formula & symmetry & case & functional & remark & surface energy σ [J m-2] \\
\hline
monoclinic O$_{4}$Sr$_{2}$ & Cm, #8 & (112)-oriented surface & DFT-r2SCAN & may be polar & 0.61 \\
ScCoPd2 & P4/mmm & (111) surface & DFT-PBEsol & - & 1.87 \\
monoclinic ISV & C2/m, #12 & (40$\bar{1}$)-oriented surface & r²SCAN+rVV10 & - & 0.28 \\
monoclinic AlMn$_{3}$Ti$_{2}$ & C2/m, #12 & (100)-oriented surface & DFT-r2SCAN & - & 2.08 \\